Computed values

* Al₅Mn₂Sc(100) slab (I4/mmm), d_slab = 9.8 Å: HSE06 net magnetic moment μ 0.91 μB per atom